Computed values

LaMn₄Sn₂ (Cmmm, No. 65)
functional: r2SCAN
enthalpy of formation: -0.3 eV per atom